DFT results

| crystal | space group | theory | result |
|---|---|---|---|
| Cu2NpIrO8 | Cmmm | r²SCAN+U | mean atoms-in-molecules (AIM) charge on Cu 1.32 e; mean atoms-in-molecules (AIM) charge on Np 2.81 e; mean atoms-in-molecules (AIM) charge on Ir 2.23 e; mean atoms-in-molecules (AIM) charge on O -0.96 e |
| Sc3Ni2Au | P4/mmm | r²SCAN | mean atoms-in-molecules (AIM) charge on Sc 1.53 e; mean atoms-in-molecules (AIM) charge on Ni -1.54 e; mean atoms-in-molecules (AIM) charge on Au -1.52 e |
| Ag3NiLa4 | Pmm2 | r²SCAN | mean atoms-in-molecules (AIM) charge on La 1.23 e; mean atoms-in-molecules (AIM) charge on Ni -1.27 e; mean atoms-in-molecules (AIM) charge on Ag -1.22 e |
| Au2MgCa6 | Immm | r²SCAN | mean atoms-in-molecules (AIM) charge on Ca 1.17 e; mean atoms-in-molecules (AIM) charge on Mg -1.79 e; mean atoms-in-molecules (AIM) charge on Au -2.61 e |
| SnMn5Cl12 | C2/m | r²SCAN+U+rVV10 | mean atoms-in-molecules (AIM) charge on Mn 1.45 e; mean atoms-in-molecules (AIM) charge on Sn 1.33 e; mean atoms-in-molecules (AIM) charge on Cl -0.72 e |
| GaCu2Ca8 | Cm | r²SCAN | mean atoms-in-molecules (AIM) charge on Ca 1.09 e; mean atoms-in-molecules (AIM) charge on Cu -2.92 e; mean atoms-in-molecules (AIM) charge on Ga -2.89 e |
| YMnGa4 | Pmma | r²SCAN | mean atoms-in-molecules (AIM) charge on Y 1.60 e; mean atoms-in-molecules (AIM) charge on Mn -0.06 e; mean atoms-in-molecules (AIM) charge on Ga -0.39 e |
| BaP2TeS8 | R-3 | r²SCAN | mean atoms-in-molecules (AIM) charge on Ba 1.58 e; mean atoms-in-molecules (AIM) charge on P 1.60 e; mean atoms-in-molecules (AIM) charge on Te 1.27 e; mean atoms-in-molecules (AIM) charge on S -0.76 e |